Crystal, Symmetry, Case, Theory, Result
monoclinic SnGe2N4, P21/m, -0.5% (100) biaxial strain, r2SCAN meta-GGA, a-axis length 8.291 Å; lattice parameter b 3.175 Å; c-axis length 8.303 Å; calculated density 5.551 g cm⁻³; average nearest-neighbor distance 1.862 Å; minimum distance from N to its nearest neighbors 1.830 Å
HfSnO4, I41/a, -, r2SCAN meta-GGA, a-axis length 5.063 Å; c-axis length 10.53 Å; calculated density 8.889 g cm⁻³; average nearest-neighbor distance 2.006 Å; minimum distance from Sn to its nearest neighbors 1.985 Å; longest Sn bond length in the first coordination shell 1.985 Å